Formula	Case	Functional	Remark	Ru 3d5/2 core-level binding energy relative to EF (calibrated against one experimental peak) [eV]	Ru 3d5/2 CLS relative to the substrate component [eV]	Ru 3d5/2 initial-state shift vs. the substrate line [eV]	Final-state contribution to the Ru 3d5/2 core-level shift relative to the substrate peak [eV]
Ru(0001)-(2×2) with 0.25 ML of O in hcp sites	surface Ru atom (bonded to 9 Ru, and to C of the adsorbate; 1.2 Å below the adsorbate-free surface's top heavy atom) beside reacted Hf(MeCp)2Me(OMe) (split into C13H17HfO (on O) and CH3 (on Ru)), coverage = 0.57/nm2	r²SCAN ΔSCF on r²SCAN+rVV10 geometries	its lab check passed, but had no case like this; other products may be lower	279.64	-0.35	-0.32	-0.03